lead monosulfide (1 3 1) (space group Cmcm, no. 63), terminated by Pb over S, from the bulk band edges by HSE -> conduction band minimum below the vacuum level 3.46 eV [measured: PbS (Fm-3m): electron affinity 4.6 eV (300 K)]
Ag1 Br2 Cs1 (0 0 1) (space group Cmcm, no. 63), terminated by Ag1 Br2 Cs1 over Ag1 Br2 Cs1, from the bulk band edges by r²SCAN+rVV10 -> conduction band minimum below the vacuum level 2.84 eV
Mo1 O6 Sr2 Ta1 (0 0 1) (space group I4/m, no. 87), terminated by Sr2O2 over TaMoO4, from the bulk band edges by r²SCAN+U -> conduction band minimum below the vacuum level 0.32 eV
P1 Ru1 Se1 (1 0 0) (space group P2_1/c, no. 14), terminated by Se over Ru, from the bulk band edges by HSE -> conduction band minimum below the vacuum level 4.72 eV
PdSO4 (space group C2/c), (001) surface, ending in half a plane of Pd over O, from the bulk band edges by HSE -> conduction band minimum below the vacuum level 5.19 eV
Cu1 O1 Sc1 Se1 (1 0 2) (space group P4/nmm, no. 129), terminated by CuO over Se, from the bulk band edges by r²SCAN -> conduction band minimum below the vacuum level 3.30 eV
Sr2MgRhO6 (space group I4/m), (110) surface, ending in O over MgRhO2, from the bulk band edges by r²SCAN -> conduction band minimum below the vacuum level 5.78 eV
Cd1 Cu2 Ge1 S1 Se3 (0 0 1) (space group Cm, no. 8), terminated by a half-occupied layer of Cu over 2 Se, from the bulk band edges by r²SCAN -> conduction band minimum below the vacuum level 4.43 eV
aluminium nitride (1 1 0) (space group Fm-3m, no. 225), terminated by AlN over AlN, from the bulk band edges by r²SCAN -> conduction band minimum below the vacuum level -0.01 eV [measured: AlN (wurtzite, P63mc): electron affinity 1.9 eV (298 K)]
Ca4Sb2S (space group I-42d), (101) surface, ending in half a plane of Sb over Ca, from the bulk band edges by HSE -> conduction band minimum below the vacuum level 2.23 eV
skutterudite iridium triarsenide (1 0 0), terminated by a half-occupied layer of As over As and Ir, from the bulk band edges by HSE -> conduction band minimum below the vacuum level 3.99 eV
lithium hexahydroxostannate (0 1 0) (space group P2_1/c, no. 14), terminated by H over a half-occupied layer of Li2O4H2, H, O and Sn, from the bulk band edges by HSE -> conduction band minimum below the vacuum level 1.52 eV
Ru2CrGe (space group Fm-3m), (111) surface, ending in Ge over Ru, from the bulk band edges by r²SCAN -> conduction band minimum below the vacuum level 4.43 eV
ordered Hg0.5Zn0.5Se (1 1 0) (space group Pna2_1, no. 33), terminated by Se over Zn, from the bulk band edges by HSE -> conduction band minimum below the vacuum level 4.89 eV
P2 S7 (1 1 0) (space group P2_1/c, no. 14), terminated by S (out of PS) over S, S, P (out of PS) and S, from the bulk band edges by HSE -> conduction band minimum below the vacuum level 3.94 eV
HgBeS2 (space group Pna21), (110) surface, ending in Hg over S, from the bulk band edges by HSE -> conduction band minimum below the vacuum level 4.03 eV